SnSi₆CGe₆ [P1], neutral V_Ge (site 6 of 6), 28-atom cell
functional: r²SCAN
average displacement of first-nearest-neighbor atoms away from the defect site: -0.408 Å
largest atomic shift in the host crystal: 1.337 Å

Cd5Sn3Se8 [R-3m], neutral Sn-on-Cd antisite (site 2 of 3), 32-atom cell
functional: r²SCAN
average displacement of first-nearest-neighbor atoms away from the defect site: 0.074 Å
largest atomic shift in the host crystal: 0.079 Å

Sr₂CaGa₂Ge₂ [Immm], neutral Ca_Sr, 35-atom cell
functional: r²SCAN
average displacement of first-nearest-neighbor atoms away from the defect site: -0.035 Å
largest atomic shift in the host crystal: 0.051 Å

BaAu₂In [R3̄m], neutral V_Au, 32-atom cell
functional: r²SCAN
average displacement of first-nearest-neighbor atoms away from the defect site: -0.010 Å
largest atomic shift in the host crystal: 0.103 Å